Crystal; System; Method; Remark; Segregation energy from its most stable site in bulk Ir (negative if bound) (most stable site) [eV]
Mo at the Σ3 (111)[1-10] symmetric tilt grain boundary (coherent twin) in fcc Ir; 1.3 solute atoms per nm²; r²SCAN; this method missed its lab check; -0.08